According to HSE06 hybrid DFT, hafnium-site tungsten (W_Hf) in baddeleyite-type hafnium oxide (charge 0, spin 1, about C1 symmetry, nucleus: O with 1 W at 2.13 Å and 3 Hf at 2.14 to 2.25 Å, 2.13 Å from the atom with the most spin) has an isotropic ¹⁷O hyperfine coupling a of -0.30 MHz, an axial ¹⁷O hyperfine coupling b (A∥ = a + 2b) of -2.62 MHz, a quadrupole coupling eQVzz/h of ¹⁷O of -1.94 MHz, a field-gradient asymmetry η of 0.33, a net spin on the atom (in its Voronoi cell) of 0.057 electrons and a net p spin on the atom (in its PAW sphere) of 0.013 electrons. According to HSE06 hybrid DFT, zirconium-site aluminum (Al_Zr) in monoclinic zirconia in P2₁/c (charge +1, spin 1, about C1 symmetry, nucleus: O with 1 Al at 1.98 Å and 3 Zr at 2.20 to 2.64 Å, 3.05 Å from the atom with the most spin) (remark: a lower, rearranged state exists) has an isotropic ¹⁷O hyperfine coupling a of -7.56 MHz, an axial ¹⁷O hyperfine coupling b (A∥ = a + 2b) of -7.00 MHz, a quadrupole coupling eQVzz/h of ¹⁷O of -1.82 MHz, a field-gradient asymmetry η of 0.88, a net spin on the atom (in its Voronoi cell) of 0.084 electrons and a net s spin on the atom (in its PAW sphere) of 0.003 electrons. At the r2SCAN on HSE06 geometries level, the germanium-vacancy pair (Ge_Ga–Va_Ga) in monoclinic gallium oxide (charge 0, spin 1, on the Ga site with 4 O at a mean 1.84 Å and the Ga site with 4 O at a mean 1.84 Å, about C2h symmetry, nucleus: O with 2 Ga at 1.98 Å, with the most spin, mean of 2 alike) (remark: in a test radical the isotropic part was over 25% off the all-electron value) shows an isotropic ¹⁷O hyperfine coupling a of -51.3 MHz and an axial ¹⁷O hyperfine coupling b (A∥ = a + 2b) of -66.0 MHz. At the DD-PBE0 on HSE06 geometries level, the silicon-vacancy pair (Si_Al–Va_Al) in alpha-alumina (charge -1, spin 1/2, about C1 symmetry, nucleus: O with 3 Al at 1.77 to 1.84 Å, 2.7 Å from the atom with the most spin) shows an isotropic ¹⁷O hyperfine coupling a of -4.78 MHz, an axial ¹⁷O hyperfine coupling b (A∥ = a + 2b) of -3.99 MHz, a quadrupole coupling eQVzz/h of ¹⁷O of 3.97 MHz and a net spin on the atom (in its Voronoi cell) of 0.020 electrons. At the DD-PBE0 on HSE06 geometries level, gallium-site chromium (Cr_Ga) in InGaZnO₄ (IGZO) in P2/m (Ga and Zn ordered in rows, charge +2, spin 1/2, about Cs symmetry, nucleus: O with 1 Cr at 1.63 Å and 2 Zn at 2.16 Å, 1.63 Å from the atom with the most spin) shows an isotropic ¹⁷O hyperfine coupling a of 7.63 MHz, an axial ¹⁷O hyperfine coupling b (A∥ = a + 2b) of 6.83 MHz, a quadrupole coupling eQVzz/h of ¹⁷O of -1.94 MHz and a net spin on the atom (in its Voronoi cell) of -0.099 electrons. At the PBEsol on HSE06 geometries level, the carbon-phosphorus pair (C_O–P_Si) in α-quartz silica (charge +1, spin 1, about C1 symmetry, nucleus: O with 2 Si at 1.61 to 1.62 Å, 2.7 Å from the atom with the most spin) shows an isotropic ¹⁷O hyperfine coupling a of -10.3 MHz, an axial ¹⁷O hyperfine coupling b (A∥ = a + 2b) of -2.93 MHz, a quadrupole coupling eQVzz/h of ¹⁷O of -4.77 MHz and a net spin on the atom (in its Voronoi cell) of 0.044 electrons. At the r2SCAN on HSE06 geometries level, Cu on Zn's site next to a vacancy of Zn in wurtzite ZnO in P63mc (charge +1, spin 2, about C1 symmetry, nucleus: O with 3 Zn at 1.90 to 1.91 Å, 3.77 Å from the atom with the most spin) (remark: the ground state is unsure; sensitive to the k-mesh; in a test radical the isotropic part was over 25% off the all-electron value) shows an isotropic ¹⁷O hyperfine coupling a of -6.09 MHz and an axial ¹⁷O hyperfine coupling b (A∥ = a + 2b) of -6.42 MHz. At the PBEsol on HSE06 geometries level, the magnesium-vacancy pair (Mg_In–Va_In) in bixbyite indium oxide in Ia3̄ (charge -1, spin 1/2, on the In site with 6 O at a mean 2.18 Å and the In site with 6 O at a mean 2.19 Å, about C1 symmetry, nucleus: O with 1 O at 1.31 Å and 1 In at 2.47 Å, with the most spin) shows an isotropic ¹⁷O hyperfine coupling a of -23.7 MHz, an axial ¹⁷O hyperfine coupling b (A∥ = a + 2b) of -80.5 MHz and a net spin on the atom (in its Voronoi cell) of 0.479 electrons.